Simulation summary

Q: What does r2SCAN+rVV10 give for PrMg<sub>2</sub>(100) grown on GaTe(20-1)?
A: The shortest interfacial contact distance is 2.69 angstrom and the dipole-induced potential shift at the interface is -1.50 eV.

Task: estimate the r2SCAN+rVV10 result for HoAs(100) grown on LaCd(100).
Answer: work of separation 1.50 J m⁻², shortest interfacial contact distance 2.96 angstrom and contact potential V<sub>c</sub> 1.21 eV

Task: estimate the r2SCAN+rVV10 result for Cmc21 Si2N2O(110) on I4/mmm WSi2(001) (remark: this method missed its lab check).
Answer: static relative permittivity of the film normal to the interface 5.93

Task: estimate the r2SCAN+rVV10 result for Fm-3m PbSe(100) on P63cm GdInO3(10-10).
Answer: work of separation 1.20 J m⁻², shortest interfacial contact distance 2.34 angstrom and dipole-induced potential shift at the interface 0.87 eV